{"compound": "zinc manganese telluride (ZnMn2Te4)", "space_group": "Fd-3m", "method": "r2SCAN+rVV10", "net magnetization [μ_B/atom]": 1.14}
{"compound": "thallium americium sulfide (Tl3AmS3)", "space_group": "P2_1/m", "method": "r2SCAN+rVV10", "net magnetization [μ_B/atom]": 0.86}
{"compound": "copper magnesium nickel oxide (CuMg5Ni2O8)", "space_group": "P4/mmm", "method": "r2SCAN+U", "net magnetization [μ_B/atom]": 0.00}
{"compound": "francium rubidium nickel fluoride (Fr2RbNiF6)", "space_group": "I4/mmm", "method": "r2SCAN+U", "net magnetization [μ_B/atom]": 0.10}
{"compound": "RbLiPaCl6", "space_group": "P-31c", "method": "r2SCAN+rVV10", "net magnetization [μ_B/atom]": 0.11}
{"compound": "BaAm(PO4)2", "space_group": "C2/c", "method": "r2SCAN", "net magnetization [μ_B/atom]": 0.42}
{"compound": "francium neptunium oxide (Fr4NpO5)", "space_group": "I4", "method": "r2SCAN+rVV10", "net magnetization [μ_B/atom]": 0.00}
{"compound": "BaAg2ZnF8", "space_group": "P-1", "method": "r2SCAN", "net magnetization [μ_B/atom]": 0.00}
{"compound": "copper rhodium oxide (CuRh2O4)", "space_group": "I4_1/amd", "method": "r2SCAN", "net magnetization [μ_B/atom]": 0.14}
{"compound": "NiAl2Br8", "space_group": "C2/c", "method": "r2SCAN+U+rVV10", "net magnetization [μ_B/atom]": 0.00}
{"compound": "scandium magnesium titanium oxide (Sc2MgTiO)", "space_group": "P4/mmm", "method": "r2SCAN", "net magnetization [μ_B/atom]": 0.00}
{"compound": "thallium gallium chromium chloride (Tl2GaCrCl6)", "space_group": "P-1", "method": "r2SCAN+U+rVV10", "net magnetization [μ_B/atom]": 0.00}
{"compound": "gallium chromium oxide (GaCr2O6)", "space_group": "P4_2/mnm", "method": "r2SCAN+U", "net magnetization [μ_B/atom]": 0.33}
{"compound": "V-Mo-Fe compound V3MoFe2", "space_group": "P4/mmm", "method": "r2SCAN", "net magnetization [μ_B/atom]": 0.26}
{"compound": "cesium silver oxide (Cs3Ag2O4)", "space_group": "Cmcm", "method": "r2SCAN", "net magnetization [μ_B/atom]": 0.00}
{"compound": "Ba-Sr-Ir compound BaSr6Ir", "space_group": "C2/c", "method": "r2SCAN", "net magnetization [μ_B/atom]": 0.07}
{"compound": "Ba4Eu4Zn3PtO15", "space_group": "P6_3mc", "method": "r2SCAN", "net magnetization [μ_B/atom]": 0.89}
{"compound": "CdZnMnTe3", "space_group": "Imm2", "method": "r2SCAN+rVV10", "net magnetization [μ_B/atom]": 0.00}
{"compound": "francium sodium molybdenum fluoride (Fr2NaMoF6)", "space_group": "Fm-3m", "method": "r2SCAN+U", "net magnetization [μ_B/atom]": 0.30}
{"compound": "lanthanum cerium uranium nitride (La3Ce2UN6)", "space_group": "C2/m", "method": "r2SCAN", "net magnetization [μ_B/atom]": 0.00}
{"compound": "americium zirconium oxide (Am2Zr7O16)", "space_group": "R-3", "method": "r2SCAN", "net magnetization [μ_B/atom]": 0.56}
{"compound": "Sr2CeNpN4", "space_group": "P2/m", "method": "r2SCAN", "net magnetization [μ_B/atom]": 0.38}
{"compound": "rubidium yttrium neptunium oxide (Rb3Y3NpO8)", "space_group": "R-3m", "method": "r2SCAN", "net magnetization [μ_B/atom]": 0.20}
{"compound": "Gd2CI", "space_group": "P6_3/mmc", "method": "r2SCAN", "net magnetization [μ_B/atom]": 3.69}